Simulation summary

Crystal & Symmetry & System & Method & Result \\
\hline
Be$_2$SSe & I$\bar{4}$2d & uniaxial ε_[100] = +1.6%, ε$_⊥$ = 0 & GGA-PBEsol & strain energy 1.692 meV per atom; uniaxial stress (+ tensile, − compressive) 2.269 GPa \\
strontium dioxide & Immm & +1% axial strain in the [100] direction & MACE-MPA-0+D3(BJ) (machine-learned potential) & strain energy 0.452 meV per atom; uniaxial stress (+ tensile, − compressive) 0.936 GPa \\
Mo$_2$SSe$_2$Te & R3m & biaxial ε$_∥$ = +2.4%, (0001) plane & MACE-MPA-0+D3(BJ) (machine-learned potential) & strain energy 12.77 meV per atom; average in-plane stress (σ$_{xx}$ + σ$_{yy}$)/2 (tensile > 0) 4.149 GPa \\
Cd$_2$SeTe & R3m & -2% axial strain in the [0001] direction & bond-order (force field) & strain energy 2.101 meV per atom; uniaxial stress (+ tensile, − compressive) -1.001 GPa \\
Hf$_2$GeS$_4$Se$_2$ & Cm & -1% axial strain in the [010] direction & vdW-DF & strain energy 0.866 meV per atom; uniaxial stress (+ tensile, − compressive) -1.098 GPa \\
lanthanum palladium oxide La$_2$Pd$_2$O$_5$ & P4$_2$/m & [001]–[110] shear strain: +4.5% & GGA-PBEsol & strain energy 4.452 meV per atom; shear stress 2.299 GPa \\
CuSn2GaO4 & C2/m & +3% uniaxial strain along [001] & GGA-PBEsol & strain energy 6.390 meV per atom; uniaxial stress (+ tensile, − compressive) 4.856 GPa \\
barium orthovanadate & R$\bar{3}$m & +0.75% axial strain in the [1$\bar{1}$00] direction & PET-OMAD-S (machine-learned potential) & strain energy 0.190 meV per atom; uniaxial stress (+ tensile, − compressive) 0.537 GPa \\
strontium magnesium titanium oxide SrMg$_2$Ti$_2$O$_7$ & Imm2 & -3% axial strain in the [100] direction & GGA-PBEsol & strain energy 6.846 meV per atom; uniaxial stress (+ tensile, − compressive) -6.109 GPa \\
sodium cadmium orthophosphate & I$\bar{4}$ & biaxial ε$_∥$ = +3%, (100) plane & GGA-PBEsol & strain energy 5.817 meV per atom; average in-plane stress (σ$_{xx}$ + σ$_{yy}$)/2 (tensile > 0) 1.992 GPa \\
intermetallic IrIn$_6$ & P4/mmm & -3% (001) biaxial strain, out-of-plane dimension fixed & PET-OMAD-S (machine-learned potential) & strain energy 21.55 meV per atom; average in-plane stress (σ$_{xx}$ + σ$_{yy}$)/2 (tensile > 0) -5.156 GPa \\
Mg2Cd3S3Se2 & R3m & -3% biaxial strain in the (0001) plane & optB88-vdW & strain energy 13.40 meV per atom; average in-plane stress (σ$_{xx}$ + σ$_{yy}$)/2 (tensile > 0) -2.769 GPa \\